a-InGaZnO (In:Ga:Zn = 2:1:2), In atom (bonded to 6 O at 2.12 to 2.26 Å), pristine structure from quench run 3 by LAK on r2SCAN geometries (remark: such values missed their lab check, which had only other elements; a learned potential made the glass) => C_Q(¹¹⁵In) -83 MHz
a-InGaZnO (In:Ga:Zn = 5:1:3), In atom (bonded to 6 O; 2.16 Å from the defect) at an O vacancy (charge +2; the missing O was bonded to 4 In; nearest metals In at 2.2 Å, In at 2.4 Å, In at 2.4 Å, In at 2.4 Å and Zn at 3.6 Å) by LAK on r2SCAN geometries (remark: such values missed their lab check, which had only other elements; a learned potential made the glass) => C_Q(¹¹⁵In) 179 MHz
low-density non-crystalline InGaZnO4 (mass density 4.75 g/cm³), In atom (bonded to 5 O; 2.55 Å from the defect) at interstitial H (charge -1; as a hydroxyl; nearest metals Ga at 2.3 Å, In at 2.6 Å, Zn at 3.0 Å, Ga at 3.1 Å and In at 3.1 Å) by LAK on r2SCAN geometries (remark: such values missed their lab check, which had only other elements; a learned potential made the glass; metals trap two of the electrons, and in HSE06 such forms are almost never as stable as charge +1) => C_Q(¹¹⁵In) -209 MHz
amorphous In-Ga-Zn oxide (In:Ga:Zn = 5:1:6), In atom (bonded to 6 O; 3.91 Å from the defect) at interstitial H (charge +1; as a hydroxyl; nearest metals Zn at 2.6 Å, Zn at 2.6 Å, In at 2.6 Å, Zn at 2.8 Å and Zn at 2.8 Å) by LAK on r2SCAN geometries (remark: such values missed their lab check, which had only other elements; a learned potential made the glass; includes a lasting rearrangement of the glass) => C_Q(¹¹⁵In) -211 MHz
non-crystalline In-Ga oxide of metal composition In:Ga = 1:1, In atom (bonded to 7 O at 2.09 to 2.53 Å), pristine structure from quench run 4 by HSE06 on r2SCAN geometries (remark: such values missed their lab check, which had only other elements; a learned potential made the glass) => C_Q(¹¹⁵In) -195 MHz
amorphous In-Ga oxide (In:Ga = 2:1), In atom (neighbours O at 2.15, 2.21, 2.24, 2.34, 2.35 and 2.57 Å; H at 1.81 Å; nearest metal In at 2.89 Å; 1.81 Å from the defect) at interstitial H (charge -1; as H on metal; nearest metals In at 1.8 Å, In at 2.2 Å, In at 2.5 Å, In at 3.0 Å and In at 3.2 Å) by LAK on r2SCAN geometries (remark: such values missed their lab check, which had only other elements; a learned potential made the glass; usually not the lowest form at this charge; includes a lasting rearrangement of the glass) => C_Q(¹¹⁵In) -256 MHz, quadrupolar asymmetry parameter η_Q 0.74
a-InGaZnO (In:Ga:Zn = 2:1:1), In atom (bonded to 5 O; 2.66 Å from the defect) at an O vacancy (charge +2; the missing O was bonded to 4 In; nearest metals In at 2.1 Å, In at 2.5 Å, In at 2.6 Å, In at 2.7 Å and Zn at 3.6 Å) by DFT-r2SCAN (remark: such values missed their lab check, which had only other elements; a learned potential made the glass) => C_Q(¹¹⁵In) 333 MHz, quadrupolar asymmetry parameter η_Q 0.87
a-InGaZnO (In:Ga:Zn = 1:1:4), In atom (bonded to 5 O; 3.24 Å from the defect) at an O vacancy holding two H (charge +2; as one H on metal and a hydroxyl; the missing O was bonded to 2 Ga and 1 Zn; nearest metals Ga at 1.8 Å, Zn at 1.9 Å, Ga at 2.0 Å, Ga at 3.2 Å and Ga at 3.4 Å) by HSE06 on r2SCAN geometries (remark: such values missed their lab check, which had only other elements; a learned potential made the glass) => C_Q(¹¹⁵In) -111 MHz